Mg₂HfTiIr₂Zn₂ in #115 by DFT-PBEsol => frequency of the lowest Γ-point optical mode (negative values denote imaginary frequencies) 55.92 1/cm
MnRu₂Co in #139 by DFT-PBEsol (remark: not the ground state) => frequency of the lowest Γ-point optical mode (negative values denote imaginary frequencies) 163.2 1/cm
SrHfSb in #139 by SevenNet-l3i5 (machine-learned potential) => frequency of the lowest Γ-point optical mode (negative values denote imaginary frequencies) 62.98 1/cm
BaCdAsF in #129 by DFT-PBEsol => frequency of the lowest Γ-point optical mode (negative values denote imaginary frequencies) 58.74 1/cm
Mg2RhAl in P63/mmc by DFT-PBEsol => frequency of the lowest Γ-point optical mode (negative values denote imaginary frequencies) 92.52 1/cm
HgZn₃S₂Se₂ in #25 by DFT-PBEsol => frequency of the lowest Γ-point optical mode (negative values denote imaginary frequencies) 28.48 1/cm
TiSn₄C₅ in #156 by PET-OMat-S (machine-learned potential) => frequency of the lowest Γ-point optical mode (negative values denote imaginary frequencies) 57.97 1/cm
CsCuZnSe₂ in #67 by MACE-MPA-0 (machine-learned potential) => frequency of the lowest Γ-point optical mode (negative values denote imaginary frequencies) -29.40 1/cm
BaCaMo₂O₈ in #82 by DFT-PBEsol => frequency of the lowest Γ-point optical mode (negative values denote imaginary frequencies) 81.32 1/cm, orientationally averaged electronic relative permittivity εr,∞ 3.866, strong optical absorption onset E_onset at 10 μm⁻¹ 4.012 eV, reflectance (589 nm) 15.61 %, n(589 nm) 2.306, imaginary part of the refractive index at 589 nm 0.000
CaIn₃ in #221 by WC => frequency of the lowest Γ-point optical mode (negative values denote imaginary frequencies) 74.29 1/cm
Ba₂ScNbO₆ in #38 by DFT-PBEsol => frequency of the lowest Γ-point optical mode (negative values denote imaginary frequencies) 88.26 1/cm, orientationally averaged electronic relative permittivity εr,∞ 5.166, n_avg (long-wavelength limit, mean over directions) 2.273
Ca₆Si₂NF in #225 by DFT-PBEsol => frequency of the lowest Γ-point optical mode (negative values denote imaginary frequencies) -56.00 1/cm
elemental selenium in #152 by DFT (LDA) => frequency of the lowest Γ-point optical mode (negative values denote imaginary frequencies) 135.6 1/cm
LaAg₆Si₂ in #123 by DFT-HSE06 => frequency of the lowest Γ-point optical mode (negative values denote imaginary frequencies) 76.55 1/cm
C₂₈H₂₀N₂O₄ in #15 by rVV10 => frequency of the lowest Γ-point optical mode (negative values denote imaginary frequencies) 29.92 1/cm
CBrN in #129 by r2SCAN+D3(BJ) => frequency of the lowest Γ-point optical mode (negative values denote imaginary frequencies) 61.19 1/cm
PdNi₂Au₂In in #156 by SevenNet-l3i5 (machine-learned potential) => frequency of the lowest Γ-point optical mode (negative values denote imaginary frequencies) 15.84 1/cm
BaOsPtO₆ in #163 by MACE-MPA-0 (machine-learned potential) => frequency of the lowest Γ-point optical mode (negative values denote imaginary frequencies) 42.87 1/cm
Mn₅Ni in #194 by MACE-MPA-0 (machine-learned potential) => frequency of the lowest Γ-point optical mode (negative values denote imaginary frequencies) 66.91 1/cm
NiPd2Fe in P4/mmm by EAM (force field) => frequency of the lowest Γ-point optical mode (negative values denote imaginary frequencies) 134.9 1/cm
MnAu₃In in #11 by SevenNet-0 (machine-learned potential) => frequency of the lowest Γ-point optical mode (negative values denote imaginary frequencies) 31.80 1/cm
C8H18N2Se4 in C2/m by SevenNet-0+D3(BJ) (machine-learned potential) (remark: doubtful: it relaxed to a cell whose proportions differ from the given one's by over 8%) => frequency of the lowest Γ-point optical mode (negative values denote imaginary frequencies) 30.89 1/cm
CoPd2Ni4 in R3m by MACE-MPA-0 (machine-learned potential) => frequency of the lowest Γ-point optical mode (negative values denote imaginary frequencies) 57.11 1/cm
Pd₂AuSn in #123 by PET-OMat-S (machine-learned potential) => frequency of the lowest Γ-point optical mode (negative values denote imaginary frequencies) 73.96 1/cm